At the r2SCAN+D3(BJ)-ATM level, K3RbF8 (Immm) (remark: doubtful: the cell and its end members may not have kept one structure) shows an energy relative to the composition-weighted average of RbF2 and KF2 in their I4/mmm forms of 4.122 meV atom⁻¹. At the PBEsol level, KRbF4 (Cmmm) (remark: doubtful: the cell and its end members may not have kept one structure) shows an energy relative to the composition-weighted average of RbF2 and KF2 in their I4/mmm forms of 6.758 meV atom⁻¹.